We ran r2SCAN meta-GGA on Pt<sub>2</sub>AgB<sub>2</sub> (space group I4/mmm) and found that its heat of formation is -0.11 eV atom⁻¹.